* K_i in amorphous LaAlO3, charge state q = +1, arithmetic mean over cells: r²SCAN (remark: a learned potential made the glass) Bader charge of K at the transition state of migration 0.79 e, net spin moment at the transition state of migration 0 Bohr magnetons, nearest-neighbor distance of K at the transition state of migration 2.42 angstrom, transition-state strain energy of the glass matrix for migration 3.04 eV
* K_i in amorphous W2N, largest interstitial voids as initial sites, relaxed, arithmetic mean over sites: r²SCAN (remark: a learned potential made the glass) Bader charge of K at the saddle point of the lowest-barrier hop 0.60 e, atoms-in-molecules (AIM) volume of K at the saddle of the easiest diffusion jump 13.7 Å^3, on-site magnetic moment of potassium at the saddle point of the lowest-activation-energy hop 0.0 Bohr magnetons, nearest-neighbor distance of K at the saddle point of the lowest-barrier hop 2.31 angstrom
* lone K atom on a substrate-free h-BN monolayer having a divacancy, at its adsorption site: r2SCAN+rVV10 Bader charge of K 0.87 e, Hirshfeld atomic spin moment, K 0.00 Bohr magnetons, total magnetic moment 1 Bohr magnetons, shortest K–N interatomic distance 2.61 angstrom
* an extra K atom in amorphous InGaZnO4, charge +1, mean over cells: r²SCAN (remark: a learned potential made the glass) Bader atomic charge of K at the migration starting point 0.83 e, M_tot at the migration IS 0 Bohr magnetons, K nearest-neighbor distance before migration 2.52 angstrom, distortion energy of the amorphous matrix in the initial state of migration 1.18 eV
* single K atom on freestanding 1H-MoSe2 monolayer with one Se vacancy in the top Se layer, at its adsorption site for approach from above: r2SCAN+rVV10 Bader charge of K 0.87 e, Hirshfeld atomic spin moment, K 0.01 Bohr magnetons, total magnetic moment 1 Bohr magnetons, shortest K–Se interatomic distance 3.49 angstrom, shortest K–Mo interatomic distance 3.74 angstrom
* one K atom on substrate-free monolayer 1H-WS2 with one vacant W site, at its adsorption site: r2SCAN+rVV10 Bader charge of K 0.89 e, Hirshfeld atomic spin moment, K 0.00 Bohr magnetons, total magnetic moment 1 Bohr magnetons, shortest K–S interatomic distance 3.05 angstrom
* K_i in amorphous ZrSiO4, charge +1 e, most stable site in each amorphous cell, cell-averaged: r²SCAN (remark: a learned potential made the glass) Bader charge of K 0.89 e, total magnetic moment 0 Bohr magnetons
* sp²-bonded amorphous BN with a single K interstitial, charge +1 e, most stable site in each amorphous cell, cell-averaged: r²SCAN (remark: the glass is a bond-switching model; the guest binds to a flaw of the glass in some cells) Bader charge of K 0.87 e, total magnetic moment 0 Bohr magnetons